First-principles data

Formula, Case, Functional, Remark, Result
β-Si3N4(0001) with 6.0 NH2 and 6.0 NH per nm², "band of the Si-N stretch of NH2 bonded to Si (the higher in wavenumber of 2 such; 2 modes per cell) at the reacting site after the step N-H* + Hf(NEtMe)4 → N-Hf(NEtMe)3* + HNEtMe, 1.5 nm² cell", PBEsol, "not checked against measurements; the product may have lower forms; rough, from few k-points", "infrared intensity (per cell, summed over both in-plane directions) 260 km/mol"
"Si₀.₅Ge₀.₅(100) with every dimer's Si capped by OH and its Ge by H, the OH groups on alternate sides of the row", "band of the Si-O stretch of O bonded to Hf and Si (mixed with the symmetric N-C stretch of CH3 bonded to N; Hf-O stretch of O bonded to Hf and Si; one mode per cell) at the reacting site after the step O-H* + Hf(NMe2)4 → O-Hf(NMe2)3* + HNMe2, simulation cell of 1.2 nm²", PBEsol, "not checked against measurements; one random arrangement of the alloy; the product may have lower forms; rough, from few k-points", "infrared intensity (per cell, summed over both in-plane directions) 15 km/mol"
bare Mo(110), "band of the umbrella of CH3 bonded to C (mixed with the antisymmetric deformation of CH3 bonded to C; the lower in wavenumber of 2 such; one mode per cell) at the reacting site before the step Et* + H* → C2H6 (earlier: C2H6 dissociates at a bond to H), 1.1 nm² cell", PBEsol, not checked against measurements, "infrared intensity (per cell, field normal to the surface) 5.9 km/mol"
alpha-cristobalite SiO₂ (101) surface carrying 4.9 × 10¹⁴ single silanols/cm², "band of the bend of OH bonded to Ru and Si (one mode per cell) at the reacting site before the step O-Ru(C5H5)* + HCOOH → O-Ru(O2CH)* + CpH (earlier: RuCp2 binds at O-H and loses Cp as CpH), simulation cell of 1.6 nm²", rev-vdW-DF2, not checked against measurements, "infrared intensity (per cell, field normal to the surface) 0.5 km/mol"